Calculated properties

gaseous NMe2Pr, name: N,N-dimethylpropylamine / G0W0@ωB97X-D3(BJ)//ωB97X-D3(BJ) (remark: not checked against measurements) / ionization energy of occupied level 12, counted from the highest, degenerate levels grouped 20.5 eV / ionization energy of occupied level 13, counted from the highest, degenerate levels grouped 22.4 eV / ionization energy of occupied level 14, counted from the highest, degenerate levels grouped 22.9 eV / ionization energy of occupied level 15, counted from the highest, degenerate levels grouped 24.7 eV / ionization energy of occupied level 16, counted from the highest, degenerate levels grouped 28.5 eV
reaction CH₃CH₂OH* → CH₃CHOH* + H* on Ir(111) precovered with 1.9 hfac per nm², 1.61 nm² cell, hfac: hexafluoroacetylacetonate / harmonic transition-state theory on RPBE//rev-vdW-DF2 (remark: the barrier may be too high, as the path starts above the reactants' lowest state; any barrier to entering the layer is left out) / log10 of the reactive sticking coefficient at 300 °C, neglecting site blocking by the layer -14.0
a-InZnO (In:Zn = 5:1), O atom (bonded to 4 In at 2.14 to 2.39 Å), defect-free, quenched sample 5 / DFT-r2SCAN (remark: such values missed their lab check; a learned potential made the glass) / ¹⁷O C_Q 1.26 MHz / EFG asymmetry parameter η 0.43
Ni(tmeda)Cl2 adsorbed on Al/Ni-terminated NiAl(110) precovered with 5.5 C2H5 per nm², 1.64 nm² cell, tmeda: tetramethylethylenediamine / rev-vdW-DF2 (remark: the layer has a lower arrangement that the search missed; the search may have missed a lower arrangement of the layer) / minimum bond length from adsorbed-species chlorine to surface aluminum 2.42 Å / minimum bond length from adsorbed-species chlorine to surface nickel 2.40 Å / Ni-N bond length of the adsorbed species 2.07 Å / C-N bond length of the adsorbed species 1.48 Å / adsorbate C–C bond length 1.51 Å / maximum Ni–Cl bond distance in the adsorbate 2.26 Å
Si-terminated tetragonal WSi₂(112) with 9.6 H per nm² preadsorbed plus a further adsorbed H atom, 1.24 nm² cell / RPBE//rev-vdW-DF2 (remark: the same calculation in rev-vdW-DF2 missed its lab check on clean surfaces; the layer rearranges into a higher form than its reference, and a lower one may exist) / H₂(g)-referenced formation energy 0.16 eV / E_ads − E_ads(clean surface), positive if weaker 0.68 eV
first transition state in the aqueous cleavage of the Si-C bond of Si(OH)F2-CH3 (a cluster model of a low-k organosilicate) by OH⁻ with N(CH3)4⁺, 3 further explicit waters, etchant at 1 mol/L, its parts already together, associative path; at this point: Si-O forms and 2 H transfers / ωB97M-V/SMD//B3LYP-D4 / Si(central)–C(leaving) Wiberg index 0.80 / intrinsic atomic orbital partial charge on the central silicon atom 1.87 e / leaving C atom charge (IAO) -0.93 e / Wiberg bond index (WBI) for the incipient Si–O bond 0.26
initially clean Si(111)-(2×2) adatom–rest-atom surface after adsorption of 5.2 Cl atoms per nm², 1.53 nm² cell / r²SCAN+rVV10 (remark: a rebuilt layer, which a real surface needn't reach) / Q_Bader (mean) of added Cl bound to 1 Si -0.76 e / d_Cl-Si (avg.), added Cl bound to 1 Si 2.070 Å
gaseous SH(NMe2), name: (dimethylamido)hydridosulfur / binary-encounter-Bethe (BEB) theory on Hartree-Fock orbitals with an ωB97M-V threshold (remark: not checked against measurements) / total ionization cross section at an incident electron energy of 10 eV 0.154 Å²
rutile TiO2 (space group P42/mnm), Pt on Ti's site, charge +1, spin 1/2, about C1 symmetry, nucleus: Ti with 6 O at 1.82 to 2.12 Å, 2.12 Å from the atom with the most spin / DFT-HSE06 (remark: not checked against measurements) / ⁴⁷Ti quadrupolar coupling constant -22.9 MHz / EFG asymmetry parameter η 0.39
HfZrO4 (space group Pc), N on O's site next to Sc on Hf's site, polar orthorhombic phase, Hf and Zr in alternate (001) planes, charge +1, spin 1/2, on the O site with 2 Hf and 1 Zr at a mean 2.11 Å, about C1 symmetry, nucleus: Zr with 6 O at 2.04 to 2.24 Å and 1 N at 2.21 Å, 2.21 Å from the atom with the most spin / DD-PBE0 on HSE06 geometries (remark: the isotropic part is numerically unsure by about 3 MHz; the isotropic part lacks core polarization) / isotropic hyperfine parameter a for zirconium-91 7.58 MHz
the fifth intermediate in the aqueous cleavage of the Ge-O bond of Ge(OH)3-OGe(OH)3 (a cluster model of GeO2) by oxalic acid, 3 further explicit waters, etchant at 1 mol/L, associative path; at this point: adduct / B3LYP-D4/C-PCM / length of the Ge–O bond to the leaving group 2.101 Å
(101)-oriented α-cristobalite SiO₂ with 4.9 single surface silanol groups per square nanometer, etch step (*O)SiF(CH3)2 + HF(g) + H2O(g) → *OH + H2O(g) + SiF2(CH3)2(g) (HF breaking the last Si-O back bond, with H2O as the proton's relay), 1.63 nm² cell / transition-state theory on HSE06-D3(BJ)//r²SCAN+rVV10 with a CCSD(T) cluster correction (remark: r2SCAN+rVV10 missed its lab check on barriers; the products lie above the transition state) / log10 of the rate constant in s⁻¹ for reaction from the adsorbed state at 25 °C -4.2 / log10 of the rate constant in s⁻¹ for reaction from the adsorbed state at 250 °C 2.7 / log10 of the rate constant in s⁻¹ for reaction from the adsorbed state at 600 °C 6.4
3R-MoS₂, Pd substituting for Mo (PdMo), in the growth that favours it most, with chemical potentials relative to the elements of -0.85 eV for Pd and -2.79 eV for Mo / r²SCAN+rVV10 with HSE06 band edges (remark: a lower state may be missing; not checked against measurements) / ΔE_f(q = -1) with the Fermi energy at the VBM 3.88 eV / ΔE_f(q = -2) with the Fermi energy at the VBM 5.17 eV / midgap formation energy 3.17 eV
O vacancy near the interface of an amorphous SiO₂ layer on a MoS₂ monolayer, 3.2 Å into the amorphous SiO2 from interface 1, total charge 0, reaction: Si-Si + H2O → Si-OH + H-Si / r²SCAN+rVV10 + harmonic transition-state theory (remark: one path at one site in one model; an end point may not be fully relaxed; may include a change elsewhere in the stack; the reactants have a lower arrangement; only H's modes are counted, with one too many at the saddle; no tunnelling; not checked against measurements) / forward-rate isotope ratio, H over D, at T = 125 °C 1.6 / forward-rate isotope ratio, H over D, at T = 400 °C 1.3
pristine cobalt (0001) substrate, C atom (in C2H5; bonded to 3 H and C) of the adsorbed product of the step ZnEt* → Zn* + Et* (earlier: ZnEt2 dissociates at its bond to Et), coverage 1.19 per nm² / PBEsol ΔSCF on r²SCAN+rVV10 geometries (remark: not checked against measurements; the product may have lower forms) / C 1s core-level shift vs. C bonded to 3 H and C in gaseous DEZ (adsorbate-free surface work function added) -0.73 eV
reaction TiCpCl3* → TiCpCl2* + Cl* on Al-terminated γ-TiAl(110) precovered with 3.7 CH3CH(CH2)CH3 per nm², 1.37 nm² cell / harmonic transition-state theory on RPBE//rev-vdW-DF2 (remark: the surface itself rearranges; the barrier may be too high, as the path starts above the reactants' lowest state; the layer rearranges into a higher form than its reference, and a lower one may exist; may include a further rebuilding of the surface; may be too fast, as any rise to the separated fragments isn't counted; the reactant is unbound in this method, so this means little) / log10 of the forward rate constant in s⁻¹ at 200 °C -7.0 / log10 of the forward rate constant in s⁻¹ at 300 °C -3.5 / log10 of the forward rate constant in s⁻¹ at 400 °C -1.0